Calculated properties

## PdNi$_3$GeSi$_3$ in No. 6, neutral vacancy on the Ge sublattice, 32-atom host supercell
HSE06 hybrid DFT results
DOS within ~0.4 eV of E$_F$: 0.215 states/eV per atom

## La$_3$Ir$_2$PtSn$_3$ in No. 189, (10-10) slab, film 6.5 angstroms in thickness
r2SCAN meta-GGA results
WF: 2.5 eV

## In$_2$Al$_8$N$_8$SbAs in No. 81
HSE06 hybrid DFT results
calculated band gap: 2.1 eV

## La2CoMnO6 in P21/c, (010) surface, 8.1 Å film
DFT (PBEsol) results
WF: 4.6 eV

## Sc6HfZr in Pmm2
WC results
remark: doubtful: it includes the strain energy of another functional's geometry
ΔE$_{mix}$ vs. Pmmn Sc$_3$Zr and Pmmn Sc$_3$Hf: 0.385 meV per atom

## Ti$_5$Zn$_4$Al in No. 123, (101) slab, film 8.3 angstroms in thickness
r2SCAN meta-GGA results
DOS within ~0.2 eV of E$_F$: 0.662 states/eV per atom
spin polarization near the Fermi level: 15.97 %
maximum spin magnetic moment on a single atom: 1.443 μ_B

## SrAu$_2$Sn$_2$ in No. 11
DFT (PBEsol) results
atomic volume: 25 Å3/atom

## SrCa$_2$Au$_3$ in No. 123
DFT (PBEsol) results
lowest optical-branch frequency at the BZ center (negative for an imaginary mode): 46.49 1/cm